{"compound": "Si0.5Ge0.5(100)-(2×1):H (one H per dimer atom)", "system": "etch step (*Ge)2Si(OH)2 + H2O(g) + H2O(g) → (*Ge)Si(OH)3 + *GeH + H2O(g) (H2O breaking the Si-Ge back bond, with a second H2O as the proton's relay; once the site has reacted with 1 H2O), reacting Si: initial d(Si-O) = 1.64, 1.65 Å, d(Si-Ge) = 2.38, 2.39 Å, 2.38 Å bond broken, 1.22 nm² supercell", "method": "r2SCAN+rVV10", "remark": "one random arrangement of the alloy", "E_coads(with ZPE) − E_coads(without ZPE) for both molecules before reaction [eV]": 0.21, "ZPE(separated products) − ZPE(separated reactants) [eV]": 0.01}